## C5H16NO5P [P-1]
r²SCAN+rVV10 results
mean Bader basin volume (C): 8.5 Å³
mean Bader basin volume (H): 4.7 Å³
mean Bader basin volume (P): 2.9 Å³
mean Bader basin volume (O): 16.8 Å³
mean Bader basin volume (N): 7.3 Å³

## Y4PdTe [Pnma]
r2SCAN meta-GGA results
mean Bader basin volume (Y): 21.3 Å³
mean Bader basin volume (Pd): 37.0 Å³
mean Bader basin volume (Te): 40.4 Å³

## Co5Nb [Cmmm]
r2SCAN meta-GGA results
mean Bader basin volume (Nb): 12.5 Å³
mean Bader basin volume (Co): 11.5 Å³

## C18H20 [P-1]
r²SCAN+rVV10 results
mean Bader basin volume (C): 10.1 Å³
mean Bader basin volume (H): 7.0 Å³

## GdCeSe4S2 [Amm2]
r²SCAN+rVV10 results
mean Bader basin volume (Ce): 18.2 Å³
mean Bader basin volume (Gd): 16.1 Å³
mean Bader basin volume (Se): 24.4 Å³
mean Bader basin volume (S): 24.6 Å³

## NaB3SeO7 [P21/c]
r2SCAN meta-GGA results
mean Bader basin volume (Na): 8.8 Å³
mean Bader basin volume (B): 1.5 Å³
mean Bader basin volume (Se): 17.1 Å³
mean Bader basin volume (O): 16.6 Å³

## GaCu12Ge3 [P4/mmm]
r2SCAN meta-GGA results
mean Bader basin volume (Cu): 11.6 Å³
mean Bader basin volume (Ga): 12.9 Å³
mean Bader basin volume (Ge): 14.8 Å³

## La5Mg [P-62m]
r2SCAN meta-GGA results
mean Bader basin volume (La): 36.2 Å³
mean Bader basin volume (Mg): 27.7 Å³

## C8H22I6N2Sn2 [C2/c]
r²SCAN+rVV10 results
mean Bader basin volume (N): 12.8 Å³
mean Bader basin volume (H): 5.8 Å³
mean Bader basin volume (Sn): 26.7 Å³
mean Bader basin volume (C): 8.3 Å³
mean Bader basin volume (I): 50.0 Å³

## CuNi6B2 [Immm]
r2SCAN meta-GGA results
mean Bader basin volume (Ni): 10.1 Å³
mean Bader basin volume (Cu): 10.2 Å³
mean Bader basin volume (B): 6.9 Å³

## CuPt4Y2P3 [P-4m2]
r2SCAN meta-GGA results
mean Bader basin volume (Y): 14.8 Å³
mean Bader basin volume (Pt): 20.3 Å³
mean Bader basin volume (Cu): 12.2 Å³
mean Bader basin volume (P): 15.3 Å³

## SnPd4Sr2As3 [P-4m2]
r2SCAN meta-GGA results
mean Bader basin volume (Sr): 18.5 Å³
mean Bader basin volume (Pd): 20.8 Å³
mean Bader basin volume (Sn): 21.8 Å³
mean Bader basin volume (As): 21.7 Å³

## Ga3ZnY4 [P4/mmm]
r2SCAN meta-GGA results
mean Bader basin volume (Y): 17.3 Å³
mean Bader basin volume (Zn): 25.6 Å³
mean Bader basin volume (Ga): 28.7 Å³

## C12H16I3KMnO15 [P1]
r²SCAN+U+rVV10 results
mean Bader basin volume (K): 19.7 Å³
mean Bader basin volume (Mn): 10.0 Å³
mean Bader basin volume (H): 4.1 Å³
mean Bader basin volume (C): 5.9 Å³
mean Bader basin volume (O): 15.5 Å³
mean Bader basin volume (I): 49.3 Å³

## PtIrRh2 [R-3m]
r2SCAN meta-GGA results
mean Bader basin volume (Rh): 13.5 Å³
mean Bader basin volume (Ir): 14.5 Å³
mean Bader basin volume (Pt): 15.5 Å³

## GaZn4Sr2 [P21/m]
r2SCAN meta-GGA results
mean Bader basin volume (Sr): 20.0 Å³
mean Bader basin volume (Zn): 22.2 Å³
mean Bader basin volume (Ga): 27.9 Å³

## Ga6RhY [P4/mmm]
r2SCAN meta-GGA results
mean Bader basin volume (Y): 17.2 Å³
mean Bader basin volume (Rh): 19.8 Å³
mean Bader basin volume (Ga): 17.8 Å³

## Cu2RbF7 [C2/c]
r2SCAN meta-GGA results
mean Bader basin volume (Rb): 24.8 Å³
mean Bader basin volume (Cu): 8.1 Å³
mean Bader basin volume (F): 14.4 Å³

## PdPoI2 [P21/m]
r²SCAN+rVV10 results
mean Bader basin volume (Pd): 19.2 Å³
mean Bader basin volume (Po): 27.7 Å³
mean Bader basin volume (I): 40.4 Å³

## GaY3O [Cmcm]
r2SCAN meta-GGA results
mean Bader basin volume (Y): 18.9 Å³
mean Bader basin volume (Ga): 34.8 Å³
mean Bader basin volume (O): 13.9 Å³

## CaLa2GaN [P4/mmm]
r²SCAN+rVV10 results
mean Bader basin volume (Ca): 14.8 Å³
mean Bader basin volume (La): 24.9 Å³
mean Bader basin volume (Ga): 42.9 Å³
mean Bader basin volume (N): 16.0 Å³

## RbPbInBr6 [P-31c]
r²SCAN+rVV10 results
mean Bader basin volume (Rb): 29.5 Å³
mean Bader basin volume (Pb): 25.9 Å³
mean Bader basin volume (In): 15.2 Å³
mean Bader basin volume (Br): 42.3 Å³

## Sb3O2F5 [P2/c]
r²SCAN+rVV10 results
mean Bader basin volume (Sb): 19.7 Å³
mean Bader basin volume (O): 13.4 Å³
mean Bader basin volume (F): 15.3 Å³

## V2KRbCl8 [R-3]
r²SCAN+U+rVV10 results
mean Bader basin volume (Rb): 29.6 Å³
mean Bader basin volume (K): 22.1 Å³
mean Bader basin volume (V): 11.0 Å³
mean Bader basin volume (Cl): 35.0 Å³